DFT results

## the gas-phase ion-pair formation e⁻ + HfOI2 → HfOI⁺ + I⁻ + e⁻
r2SCAN-D4//ωB97X-D3(BJ) results
remark: not checked against measurements
E_th (thermochemical, 0 K): 8.08 eV

## gas-phase dissociative electron attachment e⁻ + MoOCl(NMe2) → MoOCl + NMe2⁻
PBE0-D3(BJ)//ωB97X-D3(BJ) results
remark: not checked against measurements; a ground state's spin is unsure
E_th (thermochemical, 0 K): 2.87 eV

## the gas-phase dissociative electron attachment e⁻ + Nb(NtBu)F3 → NbF3⁻ + NtBu
B2GP-PLYP-D3(BJ)//ωB97X-D3(BJ) results
remark: not checked against measurements; a ground state's spin is unsure
E_th (thermochemical, 0 K): 4.96 eV

## the gas-phase dissociative ionization e⁻ + [LiF]2 → LiF⁺ + LiF + 2 e⁻
ωB97M-V//ωB97X-D3(BJ) results
remark: not checked against measurements
E_th (thermochemical, 0 K): 13.52 eV

## gas-phase dissociative electron attachment e⁻ + SiHMe(OEt) → SiHMe⁻ + OEt
CCSD(T)//ωB97X-D3(BJ) results
remark: not checked against measurements; a structure keeps a stray imaginary mode
E_th (thermochemical, 0 K): 3.07 eV

## gas-phase dissociative electron attachment e⁻ + InH(OEt) → In(OEt)⁻ + H
PBE0-D3(BJ)//ωB97X-D3(BJ) results
remark: not checked against measurements
E_th (thermochemical, 0 K): 0.63 eV

## gas-phase electron-impact dissociative ionization TiOI2 + e⁻ → I⁺ + TiOI + 2e⁻
PBE0-D3(BJ)//ωB97X-D3(BJ) results
remark: not checked against measurements; includes a large, rough spin-orbit shift
E_th (thermochemical, 0 K): 13.35 eV

## gas-phase ion-pair formation e⁻ + VMe3 → VMe2⁺ (rearranged) + CH3⁻ + e⁻
B2GP-PLYP-D3(BJ)//ωB97X-D3(BJ) results
remark: not checked against measurements
E_th (thermochemical, 0 K): 8.68 eV